First-principles data

Q: What does LDA give for a neutral Na antisite on the Ba site (Na(Ba)) (site 1 of 2) in Ta₂Ba₃NaO₉ (#164) (30-atom cell, from the pure elements) (remark: doubtful: it includes the strain energy of another functional's geometry)?
A: The formation energy E_f is 5.77 eV.

Q: What does HSE06 give for a neutral Zr antisite on the Al site (Zr(Al)) in Al₃TiZr₂ (#194) (36-atom cell, from the pure elements) (remark: doubtful: it includes the strain energy of another functional's geometry)?
A: The formation energy E_f is 1.51 eV.

Q: What does PET-OMat-S (machine-learned potential) give for a neutral Cu antisite on the Pt site (Cu(Pt)) in Cu₅Pt (#8) (36-atom cell, Cu-rich)?
A: The formation energy E_f is 0.01 eV.

Task: estimate the HSE06 result for a neutral Cu antisite on the Ti site (Cu(Ti)) (next to 8 Ru) in CuRu₂Ti₃ (#123) (24-atom cell, from the pure elements) (remark: doubtful: it includes the strain energy of another functional's geometry).
Answer: formation energy E_f 2.10 eV